DFT results

Task: estimate the r²SCAN result for a Si dangling bond (backed by one Ge, one O and one Si) with added SH near the interface of HfO2/SiO2 on Si0.75Ge0.25(001) strained to Si (depth 0.6 Å in Si<sub>0.75</sub>Ge<sub>0.25</sub> from interface 1, upper Si<sub>0.75</sub>Ge<sub>0.25</sub>(001)/SiO<sub>2</sub> interface) (remark: one site in one model; the site was built around H, so may be tight; a lower structure may be missing; not checked against measurements).
Answer: E<sub>b</sub> (positive if bound) relative to an isolated SH radical at fixed charge 0 2.88 eV, binding energy (positive if bound) relative to a free SH radical (Fermi level at the VBM of Si0.75Ge0.25) 2.88 eV, binding energy (positive if bound) relative to a free SH radical (Fermi level at mid-gap of Si0.75Ge0.25) 2.88 eV and binding energy (positive if bound) relative to a free SH radical (Fermi level at the CBM of Si0.75Ge0.25) 2.88 eV